Simulation summary

r²SCAN gives Ti₂V₃Mo₄ (P3̄m1) a lightness (L*) of 82, an a* (CIELAB colour) of -1, a b* value of 2 and a CIE 1976 a,b chroma of 2.

r²SCAN predicts that Sc₆SiAs₂Te₃ (C2/m) has a lightness (L*) of 67, an a* (CIELAB colour) of 2, a b* value of 1 and a CIE 1976 a,b chroma of 2.

r²SCAN gives Ba₂YHfO₆ (Fm3̄m) a lightness (L*) of 32, an a* (CIELAB colour) of 1, a b* value of -5 and a CIE 1976 a,b chroma of 5.

r²SCAN predicts that La₂Au₂Zn₁₅ (R3̄m) has a lightness (L*) of 85, an a* (CIELAB colour) of -1, a b* value of 1 and a CIE 1976 a,b chroma of 2.